compound  symmetry  case  functional  remark  volume per atom [Å3/atom]
ScInSe$_{3}$  P3m1  -  PBE+D3(BJ)  -  27
RuNi2Ga  Fm-3m  -  MS2  doubtful  12
HfMo$_{3}$N$_{4}$  P2/m  -  DFT (PBE)  -  11
Zn$_{5}$S$_{4}$Se  I$\bar{4}$m2  +2.4% biaxial strain parallel to (001)  DFT (r2SCAN)  -  21